α-In₂Se₃-structured AlInSe₂Te monolayer ordered Se-Al-Te-In-Se from its bottom face, polar form with its fourfold metal at the bottom, uniform polarization reversal at fixed lattice, starting from fourfold metal below and sixfold above, s = path length over all atoms by r2SCAN+rVV10 (remark: not checked against measurements) → energy change from the starting configuration at s = 5.06 Å -17.9 meV per 5-atom cell